Simulation summary

HISS gives a regular Si-Si bond with added O near the interface of SiO2 on Si(001) (model 3) (1.6 Å into the Si from interface 1) (remark: one site in one model; one charge is only metastable; the defect moves or rebonds away from this site; the same calculation in HSE06 missed its lab check) an ε(+2/0) − E_VBM, Si of -0.24 eV.

r2SCAN gives H_i close to the Si(001)–Si3N4 boundary (0.3 Å into the Si from interface 2, bonded to 1 N at charge +1, bonded to 1 N at charge -1) (remark: one site in one model; the H stays a proton, with its electrons on the stack's own atoms; the same calculation in HSE06 missed its lab check) an ε(+1/0) − E_VBM, Si of 0.55 eV.